HSE06 predicts that orthorhombic AlDyO3 (space group Pnma, no. 62) (remark: 4f levels left out) has a calculated smallest valence-to-conduction band separation at the same k-point of 7.46 eV and a calculated fundamental gap including spin–orbit effects of 7.39 eV.